First-principles data

PBE predicts that NbAlN2 (No. 156) has a ρ_calc of 5.064 g/cc, a ⟨dNN⟩ of 1.954 Å, a unit-cell parameter a of 3.162 Å, a unit-cell edge length c of 5.600 Å and an average Al-site bond length (4 nearest neighbors) of 1.913 Å.

PBE predicts that Pb2CdSe3 (No. 71) has a ρ_calc of 7.566 g/cc, a ⟨dNN⟩ of 2.943 Å, a unit-cell parameter a of 4.256 Å, a lattice constant b of 6.153 Å, a unit-cell edge length c of 12.80 Å and an average Cd-site bond length (6 nearest neighbors) of 2.938 Å.

PBEsol predicts that Lu2RhCoC2 (Pmmm) has a ρ_calc of 10.31 g/cc, a ⟨dNN⟩ of 2.028 Å, a unit-cell parameter a of 3.554 Å, a lattice constant b of 3.772 Å, a unit-cell edge length c of 6.436 Å and an average Rh-site bond length (2 nearest neighbors) of 1.886 Å.

PBE predicts that Ba2AlNbO6 (Fm-3m) has a ρ_calc of 6.246 g/cc, a ⟨dNN⟩ of 2.170 Å, a unit-cell parameter a of 8.050 Å and an average Al-site bond length (6 nearest neighbors) of 1.998 Å.

LDA gives Fe3Pt2Ni3 (No. 99) a ρ_calc of 13.06 g/cc, a ⟨dNN⟩ of 2.509 Å, a unit-cell parameter a of 3.583 Å, a unit-cell edge length c of 7.265 Å and an average Fe-site bond length (12 nearest neighbors) of 2.557 Å.

r²SCAN predicts that zinc-blende GaAs (F-43m) has a ρ_calc of 5.272 g/cc, a ⟨dNN⟩ of 2.455 Å, a unit-cell parameter a of 5.669 Å and an average As-site bond length (4 nearest neighbors) of 2.455 Å. Experimentally, it has a density of 5.316 g/cm³ (zincblende, 300 K) and a = 5.653 Å (zincblende, table headed low temperature).

PBE+D3(BJ) predicts that P6TeSe5 (No. 156) has a ρ_calc of 4.936 g/cc, a ⟨dNN⟩ of 2.540 Å, a unit-cell parameter a of 3.626 Å, a unit-cell edge length c of 20.92 Å and an average P-site bond length (first coordination sphere) of 2.601 Å.

LDA predicts that Ge9Sn (R3m) has a ρ_calc of 5.485 g/cc, a ⟨dNN⟩ of 2.451 Å, a unit-cell parameter a of 4.043 Å, a unit-cell edge length c of 49.56 Å and an average Sn-site bond length (4 nearest neighbors) of 2.564 Å.